* β-Ga2O3, Zr_Ga–O_i center, in its lowest form at each charge: DD-r2SCAN (remark: the pair may not be bound; the supercell may bias an open shell's anisotropy; not checked against measurements) formation energy shift per percent of tensile biaxial (001) strain, q = +2, at EF = EV -267 meV/%, first derivative of the defect formation energy with respect to tensile strain, [100] uniaxial stress, q = +2, Fermi level pinned at the top of the valence band -29 meV/%
* CH3C(CH3)NH(a) → CH3C(CH3)N(a) + H(a) on the Al-terminated (10-11) face of Ni2Al3: rev-vdW-DF2 (remark: not checked against measurements) ΔEr (each adsorbed species calculated separately) -0.10 eV
* low quartz (SiO2), B_Si–Zr_Si center, charge 0, spin 1/2, about C1 symmetry, nucleus: Si with 4 O at 1.60 to 1.62 Å, 3.32 Å from the atom with the most spin: DFT-HSE06 (remark: the isotropic part lacks core polarization) ²⁹Si A-tensor principal component of least magnitude -0.05 MHz, intermediate-magnitude principal value of the ²⁹Si hyperfine tensor 0.84 MHz, ²⁹Si HF tensor principal value Aii (largest in magnitude) 0.95 MHz
* interstitial O near the interface of SiO2 on Si0.5Ge0.5(001) strained to Si, 3.7 Å into the amorphous SiO2 from interface 2, bonded to 1 O + 1 Si at charge 0, bonded to 2 Si at charge -2, Fermi level at the VBM of Si0.5Ge0.5, against O2 molecules: DFT-HSE06 (remark: one site in one model; its depth differs with its charge; not checked against measurements) E^f (q = -1) 1.11 eV
* fluorine transfer from adsorbed SiF2 to the Si-terminated HfSi(210) surface (b < c < a setting) to form adsorbed SiF: rev-vdW-DF2 (remark: not checked against measurements) ΔEr (each adsorbed species calculated separately) -0.02 eV
* amorphous Al2O3 with 7.2 OH per nm², Cl atom (bonded to Mo) of intact adsorbed MoCl5, coverage 0.90 per nm²: HSE06 ΔSCF on r2SCAN+rVV10 geometries (remark: not checked against measurements; one small patch, and a learned potential made the glass; the surface is metastable, as it has a lower form; less sure, as electrons probably drifted into a level that the hole pulls down) chemical shift ΔEb of the chlorine 2p3/2 binding energy relative to chlorine bonded to hydrogen in HCl vapour -2.90 eV
* amorphous Al2O3 on an amorphous In3GaZn2O8 substrate, Zn atom (bonded to 4 O at 1.90 to 2.12 Å; 4.5 Å from the defect's centre; 3.6 Å into the amorphous In3GaZn2O8 from the interface) at an O vacancy (charge 0; 1.1 Å into the amorphous In3GaZn2O8 from the interface) in a stack: r2SCAN ΔSCF on HSE06 geometries (remark: atoms' shifts narrowly missed their lab check; one small model of the interface; includes a wider rearrangement of the stack; atoms move off their sites) ΔEB(Zn 2p) referenced to the average line position inside the a-In3GaZn2O8 layer without the defect 0.14 eV
* wurtzite GaN, In_Ga–Mn_Ga center, charge +1, spin 3/2, about C1 symmetry, nucleus: Ga with 4 N at 1.92 to 1.95 Å, 3.26 Å from the atom with the most spin: DFT-HSE06 CQ(⁶⁹Ga) 11.3 MHz, EFG asymmetry (Vxx − Vyy)/Vzz 0.83, local spin population from Voronoi analysis 0.013 electrons, atomic s spin population ρs (PAW sphere) 0.004 electrons, p-orbital spin population in the atom's PAW sphere 0.009 electrons, d-projected spin magnetization within the atom's PAW sphere 0.002 electrons
* InAlP2 (P-4m2, #115), C_P, in the growth that favours it most, with chemical potentials relative to the elements of 0 eV for C and -0.76 eV for P: r2SCAN with HSE06 band edges (remark: not checked against measurements) defect formation energy ΔHD,q (q = -1, EF = EV) 2.83 eV, formation energy with the Fermi level at midgap 1.70 eV
* single Se atom on a pristine freestanding 1H-WSe2 monolayer: RPBE-D3(0) on r2SCAN+rVV10 geometries (remark: barely checked against measurements) adsorption energy E_ads at the most favourable site (referenced to the free atom, positive means bound) 1.34 eV
* dissociation of adsorbed N2H4 into 2 adsorbed NH2 on Ru(0001) with 9.8 preadsorbed CO per nm², 1.02 nm² cell: harmonic transition-state theory on optB88-vdW//rev-vdW-DF2 (remark: the same calculation in rev-vdW-DF2 missed its lab check on clean surfaces' barriers) log10(kf/s⁻¹) at 200 °C 6.7, log10(kf/s⁻¹) at 300 °C 7.9, log10(kf/s⁻¹) at 400 °C 8.8, log₁₀(k_−1/s⁻¹), reverse step, per site with θ = 1 for each reacting adsorbate, T = 300 °C -3.1
* solid Fe(C17H23)2 (C17H23 has SMILES CC(C)(C)c1c[c-](C(C)(C)C)c2ccccc12), molecular crystal, space group P21/c, 4 formula units per primitive cell: rev-vdW-DF2 mass density 1.238 g/cm^3, unique-axis cell parameter 9.589 Å
* rearranged form of bare C54-TiSi2(001), after adsorbing 5.1 Br per nm², removal of one surface atom as TiBr(g), 1.57 nm² cell: RPBE//r2SCAN+rVV10 (remark: not checked against measurements; a rebuilt layer, which a real surface needn't reach; an upper bound) lowest-energy removal cost among the sites examined, any ligands taken off the surface 5.26 eV
* vacancy-compensated, anion-doped Pca2₁ HfO2 with N on 3.12% of anion sites and 1.56% of O sites empty, (111) film at -2% biaxial strain, Hf32O61N2 cell, uniform polarization reversal with oxygen crossing the cation planes, through Pbcm: DFT-r2SCAN (remark: the same calculation in r2SCAN+rVV10 missed its lab check; real films switch at far lower fields) intrinsic coercive field from the maximum slope of the switching path, forward 20.5 MV/cm, Ec (intrinsic, max. path slope, backward) 19.8 MV/cm
* few-layer MoS2 (5 layers, AbA BcB AbA BaB AbA stacking order), sites lettered from the bottom, anions in capitals: optB86b-vdW (remark: not checked against measurements; this method probably binds layers somewhat too strongly) interlayer binding energy per interface 25.29 meV/Å^2
* the gas-phase ligand exchange Ru(CH2CHCH2)2(cod) + Al(CH3)3 → Ru(CH2CHCH2)(CH3)(cod) + Al(CH2CHCH2)(CH3)2, cod: 1,5-cyclooctadiene: transition-state theory with Eckart tunneling on PW6B95-D3(BJ)//ωB97X-D3(BJ) (remark: not checked against measurements; part of the path wasn't followed, so the barrier may be higher) base-10 logarithm of the limiting high-pressure rate constant k∞ in cm³ molecule⁻¹ s⁻¹ at 100 °C -30.0, base-10 logarithm of the limiting high-pressure rate constant k∞ in cm³ molecule⁻¹ s⁻¹ at 200 °C -27.1, base-10 logarithm of the limiting high-pressure rate constant k∞ in cm³ molecule⁻¹ s⁻¹ at 300 °C -25.1, base-10 logarithm of the limiting high-pressure rate constant k∞ in cm³ molecule⁻¹ s⁻¹ at 400 °C -23.6